Simulation summary

When Cr5O12 (R-3c) is calculated with r2SCAN+U, the ρ_calc is 2.94 g/cm^3 and the energy relative to competing phases is -5 meV per atom.
We ran r2SCAN on AgLaMgSe3 (Pnma) and found that its ρ_calc is 5.95 g/cm^3, its energy relative to competing phases is 50 meV per atom and its cohesive energy of the solid is 4.15 eV/atom.
When AgFHNO3 (P2_12_12_1) is calculated with r2SCAN, the ρ_calc is 3.93 g/cm^3, the energy relative to competing phases is 20 meV per atom and the cohesive energy of the solid is 3.44 eV/atom.
When O2Ru (Pbcn) is calculated with r2SCAN, the ρ_calc is 7.12 g/cm^3, the energy relative to competing phases is 49 meV per atom, the cohesive energy of the solid is 5.14 eV/atom and the D(EF) is 0.21 per eV per atom. In experiments on O2Ru (P42/mnm), the cohesive energy is 5.02 eV per atom (heats of formation). In experiments on O2Ru (tetragonal, P42/mnm), the density is 6970 kg/m³ (298 K).
When La2Er2In3Al (Fmm2) is calculated with r2SCAN, the ρ_calc is 7.44 g/cm^3 and the D(EF) is 0.565 per eV per atom.
We ran r2SCAN on Co2GaB (Cmcm) and found that its ρ_calc is 8.13 g/cm^3, its energy relative to competing phases is 155 meV per atom, its cohesive energy of the solid is 4.70 eV/atom and its D(EF) is 0.52 per eV per atom.
When BBi (P-1) is calculated with r2SCAN+rVV10, the ρ_calc is 8.34 g/cm^3, the energy relative to competing phases is 121 meV per atom, the cohesive energy of the solid is 4.30 eV/atom and the D(EF) is 0.21 per eV per atom.
We ran r2SCAN on LuMoO3 (P-1) and found that its ρ_calc is 8.58 g/cm^3, its energy relative to competing phases is 117 meV per atom and its cohesive energy of the solid is 6.48 eV/atom.
When VTe2 (Pnnm) is calculated with r2SCAN+rVV10, the ρ_calc is 6.48 g/cm^3 and the cohesive energy of the solid is 3.84 eV/atom.
We ran r2SCAN on C3N6Ti2 (R-3c) and found that its ρ_calc is 2.78 g/cm^3, its energy relative to competing phases is 206 meV per atom, its cohesive energy of the solid is 6.06 eV/atom and its D(EF) is 0.29 per eV per atom.
We ran PBEsol on NbFeB2 (Amm2) and found that its ρ_calc is 7.30 g/cm^3, its energy relative to competing phases is 161 meV per atom and its D(EF) is 0.48 per eV per atom.
When half-Heusler BiLaPt is calculated with r2SCAN, the ρ_calc is 10.80 g/cm^3, the energy relative to competing phases is -72 meV per atom, the cohesive energy of the solid is 5.13 eV/atom and the D(EF) is 0.01 per eV per atom.
We ran r2SCAN on BIr2Sc2 (P4/mbm) and found that its ρ_calc is 10.81 g/cm^3, its energy relative to competing phases is 280 meV per atom, its cohesive energy of the solid is 6.44 eV/atom and its D(EF) is 0.36 per eV per atom.
When InSb-IV (Cmcm) is calculated with r2SCAN+rVV10, the ρ_calc is 7.03 g/cm^3, the energy relative to competing phases is 136 meV per atom, the cohesive energy of the solid is 2.79 eV/atom and the D(EF) is 0.32 per eV per atom. Experiment gives InSb (F-43m) a cohesive energy of 523 kJ/mol (enthalpy of atomization). Experiment gives InSb (zincblende, F-43m) a density of 5.7751 g/cm³ (300 K).
We ran r2SCAN+U on F3Mn (Pm-3m) and found that its ρ_calc is 3.29 g/cm^3, its energy relative to competing phases is 23 meV per atom and its D(EF) is 0.13 per eV per atom. Experimentally, F3Mn (triclinic, distorted rhombohedral, P-1) has a density of 3.66 g/cm³ (powder, X-ray diffraction).
When Li2N5Ti2V (Cmc2_1) is calculated with r2SCAN, the ρ_calc is 3.58 g/cm^3, the energy relative to competing phases is 42 meV per atom and the cohesive energy of the solid is 5.45 eV/atom.
When OZn3 (P3m1) is calculated with r2SCAN, the ρ_calc is 6.52 g/cm^3, the energy relative to competing phases is 179 meV per atom, the cohesive energy of the solid is 2.45 eV/atom and the D(EF) is 0.18 per eV per atom.
When GeB2Se5 (P42/mcm) is calculated with r2SCAN+rVV10, the ρ_calc is 4.18 g/cm^3, the energy relative to competing phases is 117 meV per atom and the cohesive energy of the solid is 3.89 eV/atom.
We ran r2SCAN on WN2 (P63/mmc) and found that its ρ_calc is 12.33 g/cm^3 and its cohesive energy of the solid is 6.21 eV/atom. When WN2 (phase not stated) is measured, the density is 7.7 g/cm³ (298 K).
We ran r2SCAN on CsMnSe2 (I-42d) and found that its ρ_calc is 4.38 g/cm^3, its cohesive energy of the solid is 3.27 eV/atom and its D(EF) is 0.429 per eV per atom.
When AsO5V (P4/n) is calculated with r2SCAN+rVV10, the ρ_calc is 4.26 g/cm^3, the energy relative to competing phases is -23 meV per atom and the cohesive energy of the solid is 5.08 eV/atom.
When BiO5ScSn (C2/c) is calculated with r2SCAN+rVV10, the ρ_calc is 7.19 g/cm^3, the energy relative to competing phases is 92 meV per atom and the cohesive energy of the solid is 5.37 eV/atom.
When BaI6Rh (P-1) (no spin) is calculated with r2SCAN, the ρ_calc is 4.50 g/cm^3 and the cohesive energy of the solid is 2.80 eV/atom.
When NbNi2Si (Pmn2_1) is calculated with r2SCAN, the ρ_calc is 7.81 g/cm^3, the energy relative to competing phases is 85 meV per atom, the cohesive energy of the solid is 5.65 eV/atom and the D(EF) is 0.57 per eV per atom.